Simulation summary

gaseous Al(N(CH3)2)(C2H5)2 / PBE0-D3(BJ) / μD 0.25 D / orbital energy of the HOMO, ε_HOMO -6.14 eV / theoretical energy gap between the HOMO and LUMO 5.81 eV / zero-point correction 555.7 kJ/mol / entropy S°(T) at T = 298 K 465 J/(mol K)
pristine NiSi(010) in the Pnma setting with b as the smallest lattice parameter, Cl atom (bonded to Ta, and to Ni of the surface; Cl-Ta 2.39 Å, Cl-surface Ni 2.26 Å) of intact adsorbed TaCl5, coverage 0.89 per nm² / r²SCAN ΔSCF on r²SCAN+rVV10 geometries (remark: its lab check passed, but had no case like this; the thin slab distorts; the surface is metastable, as it has a lower form; at best metastable, as a reacted form is lower) / chlorine 2p3/2 electron binding energy below the Fermi level after calibration against a single experimental peak 199.13 eV
amorphous Ga-Zn oxide (Ga:Zn = 1:1), Ga atom (bonded to 4 O; 3.01 Å from the defect) at an O vacancy holding two H (charge 0; as two H on metals; the missing O was bonded to 2 Ga and 1 Zn; nearest metals Ga at 1.8 Å, Zn at 1.9 Å, Ga at 2.2 Å, Zn at 3.2 Å and Ga at 3.2 Å) / LAK on r²SCAN geometries (remark: such values missed their lab check; a learned potential made the glass) / ⁷¹Ga quadrupole coupling constant (C_Q) 15.0 MHz
reaction GaHFCl(g) → GaFCl(g) + H(g) / PBE0-D3(BJ)//ωB97X-D3(BJ) (remark: not checked against measurements) / bond strength (BDE, 0 K) 3.18 eV
amorphous InGaZnO4 generated with a cooling rate of 3 K/ps, O atom (bonded to 1 In, 2 Ga and 1 Zn; to 1 In, 1 Ga and 1 Zn without the defect; 2.77 Å from the defect) at interstitial H (charge -1; as a hydroxyl; nearest metals Zn at 2.5 Å, Zn at 2.6 Å, Ga at 2.7 Å, Zn at 2.8 Å and Ga at 3.2 Å) / r²SCAN (remark: not checked against measurements; a learned potential made the glass; metals trap two of the electrons, and in HSE06 such forms are almost never as stable as charge +1; includes a lasting rearrangement of the glass; without the cell's charged background, about 0.2 eV higher per unit of positive charge; with the core hole its sign may differ) / initial-state O 1s binding energy relative to the average for oxygen in the defect-free film 0.72 eV / O 1s BE shift (initial state only, same atom, defective minus pristine) 0.72 eV
Si (Fd-3m, No. 227), in compression along [111], other stresses relaxed / r²SCAN / dilatation ΔV/V0 at an applied compressive strain of 0.8% -0.5 % / dilatation ΔV/V0 at an applied compressive strain of 2% -1.3 % / dilatation ΔV/V0 at an applied compressive strain of 4% -2.6 % / dilatation ΔV/V0 at an applied compressive strain of 6% -3.8 % / dilatation ΔV/V0 at an applied compressive strain of 8% -5.1 % / dilatation ΔV/V0 at an applied compressive strain of 10% -6.3 %
SiH2(NEt2)2 adsorbed on a free sheet of graphene, coverage 0.77 per nm², intact / r²SCAN+rVV10 / min. nonbonded d(H···C), H in adsorbate, C in surface 2.78 Å
regular silicon-silicon bond near the interface of SiO2 on Si0.75Ge0.25(001) biaxially strained to match silicon, 1.6 Å into the Si0.75Ge0.25 from interface 1, at a site bonded to 1 O + 3 Si / HSE06 (remark: one site in one model; shallow levels aren't counted) / charge state stable throughout the band gap of Si0.75Ge0.25 0.00 e